Computed values

Crystal	Symmetry	Theory	Remark	Result
Ca₂Ni₄RhAs₃	P-4m2	DFT-r2SCAN	-	mean atomic volume 16 Å³/atom
YMg₁₄Bi	Amm2	DFT-r2SCAN	-	mean atomic volume 24 Å³/atom
C₃H₂N₂O₃	P2₁/c	r²SCAN+rVV10	-	average Bader volume per C atom 4.5 Å³; average Bader volume per H atom 2.4 Å³; average Bader volume per O atom 17.7 Å³; average Bader volume per N atom 14.2 Å³
Y₂Ni₇Sn₃	Cmce	DFT-r2SCAN	-	total magnetic moment per atom 0.0 μB/atom
Tl₂CdCl₄	Pbam	r²SCAN+rVV10	-	bulk modulus B_0 23 GPa
CeMnAsO	P4/nmm	DFT-r2SCAN	-	electron effective mass m* 4.00 mₑ
LaY₂Al₃	P4/mmm	DFT-r2SCAN	-	bulk modulus B_0 60 GPa
NbMo5	C2/m	DFT-r2SCAN	-	bare intraband plasma frequency ħω_p 7.86 eV; minimum unscreened plasma energy over polarizations 7.70 eV; lowest plasmon frequency 11.15 eV; −ε_1/ε_2 at 633 nm 0.03; solar absorptance at zero transmittance 33 %; visible light transmission (VLT) through a 10 nm film 14 %
Rb2MgV3F12	C2/m	r²SCAN+U	-	g(E_F) 0.27 per eV per atom
ErYNCl₃	C2/m	r²SCAN+rVV10	4f levels left out	E_above_hull 0.0 meV/atom; ρ_calc 4.77 g cm⁻³
Ta₄AuAlC₂	P-6m2	DFT-r2SCAN	-	g(E_F) 0.33 per eV per atom
Cs	Cmcm	DFT-r2SCAN	-	Cs 5p electron count per atom (filled states) 6.0; occupied Cs 5p band center relative to the Fermi level -11.27 eV